Calculated properties

According to r2SCAN+rVV10//rev-vdW-DF2, the reaction CH3OH* → CH3O* + H* on Mo(110) precovered with 10.7 F per nm² (1.12 nm² cell) (remark: the same calculation in rev-vdW-DF2 missed its lab check on clean surfaces' barriers; the layer has a lower arrangement that the search missed; the barrier may be too high, as the path starts above the reactants' lowest state; counts from the reactant's rearranged layer; the top may be too high, as its layer is in a higher form than the reactant's; any barrier to entering the layer is left out) has a TS energy vs. gas-phase reactant of -0.63 eV.
At the DFT-r2SCAN level, an In atom (bonded to 5 O; 3.80 Å from the defect) at an O vacancy holding one H (charge -1; as H on metal; the missing O was bonded to 1 In and 3 Zn; nearest metals Zn at 1.5 Å, Zn at 2.0 Å, Zn at 2.1 Å, In at 2.1 Å and In at 3.5 Å) in In-Zn-O in the amorphous phase (In:Zn at. ratio 1:3) (remark: such values missed their lab check, which had only other elements; a learned potential made the glass; it may ionize in a larger cell; metals trap two of the electrons, and in HSE06 such forms are almost never as stable as charge +1) shows a ¹¹⁵In NQCC (C_Q) of 228 MHz and an asymmetry parameter η of the electric field gradient tensor of 0.89.
At the DFT-r2SCAN level, a Zn atom (bonded to 4 O; 3.50 Å from the defect) at interstitial H (charge -1; as H on metal; nearest metals Ga at 1.6 Å, Ga at 2.5 Å, Ga at 2.8 Å, Ga at 3.0 Å and Ga at 3.3 Å) in Ga-Zn-O in the amorphous phase (Ga:Zn at. ratio 5:1) (remark: such values missed their lab check; a learned potential made the glass; usually not the lowest form at this charge; the sign means little, as η is near 1) shows a ⁶⁷Zn NQCC (C_Q) of -18.3 MHz and an asymmetry parameter η of the electric field gradient tensor of 0.99.
According to HSE06 on r2SCAN geometries, an O atom (bonded to 1 In and 2 Ga; 2.65 Å from the defect) at an O vacancy holding two H (charge +2; as one H on metal and a hydroxyl; the missing O was bonded to 2 In and 1 Zn; nearest metals In at 2.1 Å, Zn at 2.1 Å, In at 2.2 Å, Ga at 2.9 Å and Zn at 3.4 Å) in amorphous phase of InGaZnO4 (3 K/ps quench) (remark: such values missed their lab check; a learned potential made the glass) has a NQCC C_Q for ¹⁷O of 4.67 MHz.
According to r2SCAN with HSE06 band edges, interstitial C in wurtzite GaN in P63mc (remark: a lower state may be missing; a charge may not be stable; an unsure finite-size correction; the host's gap may be too narrow) has a trap level Et − Ev (2+/4+) of 0.24 eV and a trap depth Ec − Et (2+/4+) of 2.97 eV.
According to PBEsol (partly with r2SCAN force constants) + T-matrix and Boltzmann transport, Re(Al) in sapphire (alumina) (isotropic average, defect density 1e20 cm-3, +1 charge state, 3 unpaired spins, electron-phonon scattering not included) (remark: the same calculation in r2SCAN missed its lab check on dopants that give free carriers; the defect's scattering is probably a little low; leaves out scattering by the defect's spin or reorientation; may not be converged in the phonon mesh) has a κ_lat at room temperature with boundary scattering (L = 20 nm) of 10.2 W/mK, a κ_lat at room temperature with boundary scattering (L = 100 nm) of 14.8 W/mK and a κ_lat at room temperature with boundary scattering (L = 1000 nm) of 20.2 W/mK.
At the harmonic transition-state theory on RPBE//rev-vdW-DF2 level, Cl atom transfer from adsorbed Ta(CH3)Cl to the Si-terminated TaSi2(10-12) surface, leaving Ta(CH3)* shows a log10(kf/s⁻¹) at 200 °C of 7.1, a log10(kf/s⁻¹) at 300 °C of 8.3, a log10(kf/s⁻¹) at 400 °C of 9.1 and a log10 of the reverse rate constant in s⁻¹ at 300 °C, per site at unit coverages of 9.7.
At the LC-ωPBE-D3(BJ)/SMD//B3LYP-D4 level, the aqueous cleavage of the Si-O bond of Si(OH)3-OSn(OH)3 (a cluster model of a silicate of Sn) by HF2⁻ (3 further explicit waters, etchant at 1 mol/L, associative path) (remark: this method missed its lab check; the metal has fewer neighbors than in many solids, so may react far more easily than its film; the metal may hold too few waters; forms with a further bridge, which can be much lower, were left out) shows a Gibbs free energy of activation ΔG‡ at 25 °C for the greatest climb from the reactants or any previously reached minimum of 45.7 kJ mol⁻¹ and a log10 of the per-bond transition state theory rate in s⁻¹ at 25 °C in 1 M etchant of 4.8.
At the r2SCAN+rVV10//rev-vdW-DF2 level, the reaction CHNH* → HCN* + H* on Al-terminated Al3Ti(110) (remark: not checked against measurements) shows a reaction energy E_rxn, non-interacting separate adsorbates of -0.01 eV.
According to transition-state theory on rev-vdW-DF2//r2SCAN+rVV10, the etch step (*Si)Si(OH)3 + HCl(g) → *SiH + SiCl(OH)3(g) (HCl breaking the last Si-Si back bond) on Si(111) surface with each topmost Si atom bonded to one H atom (computational cell spanning 1.15 nm² in the surface plane) (remark: r2SCAN+rVV10 missed its lab check on barriers) has a log10(r/s⁻¹) for barrier crossing per vacant site from the gas at 1 Torr and 25 °C of -12.3, a log10(r/s⁻¹) for barrier crossing per vacant site from the gas at 1 Torr and 250 °C of -6.3, a log10(r/s⁻¹) for barrier crossing per vacant site from the gas at 1 Torr and 600 °C of -3.1, a log10 of the rate constant in s⁻¹ for reaction from the adsorbed state at 25 °C of -8.3, a log10 of the rate constant in s⁻¹ for reaction from the adsorbed state at 250 °C of 0.1 and a log10 of the rate constant in s⁻¹ for reaction from the adsorbed state at 600 °C of 4.5.
At the harmonic transition-state theory on r2SCAN+rVV10//rev-vdW-DF2 level, the reaction SiHOC(CF3)(CHC(CF3)(O))* → hfac* + SiH* on Ir(211) (hfac: hexafluoroacetylacetonate) (remark: the same calculation in rev-vdW-DF2 missed its lab check on barriers) shows a log10(kf/s⁻¹) at 200 °C of 4.6, a log10(kf/s⁻¹) at 300 °C of 6.1, a log10(kf/s⁻¹) at 400 °C of 7.1 and a log10 of the reverse rate constant in s⁻¹ at 300 °C, per site at unit coverages of 1.5.
According to harmonic transition-state theory on r2SCAN+rVV10//rev-vdW-DF2, splitting of chemisorbed SiF3N(CH3)2 into adsorbed SiF2N(CH3)2 and a fluorine adatom on Si-terminated WSi2(112) with the tetragonal structure (remark: the same calculation in rev-vdW-DF2 missed its lab check on barriers; the saddle has no imaginary mode on a rigid slab) has a log10(kf/s⁻¹) at 200 °C of 6.0, a log10(kf/s⁻¹) at 300 °C of 7.0, a log10(kf/s⁻¹) at 400 °C of 7.7, a log10 of the reverse rate constant in s⁻¹ at 300 °C, per site at unit coverages of -3.7 and a log10 of the reaction probability per incident gas molecule at 300 °C of -2.8.